{"compound": "Ge4SeS3", "space_group": "P-1", "system": "Nb on Ge's site, an ordered alloy, on the 2i site with 3 S neighbours at a mean 2.44 Å", "method": "r2SCAN+rVV10", "shortest Nb–S separation, defect charge -1 [angstrom]": 2.52, "off-center displacement of Nb (charge state -1) [angstrom]": 0.82, "shortest Nb–S separation, defect charge -2 [angstrom]": 2.51, "off-center displacement of Nb (charge state -2) [angstrom]": 0.84}